First-principles data

formula; case; functional; remark; E_removal (easiest site found, any ligands from the surface) [eV]
Si(111), with one H on each top Si atom, after replacing 7.8 H per nm² by Br; removal of one surface atom as SiBr(g), 1.15 nm² cell; rev-vdW-DF2//r²SCAN+rVV10; "not checked against measurements; an upper bound"; 5.60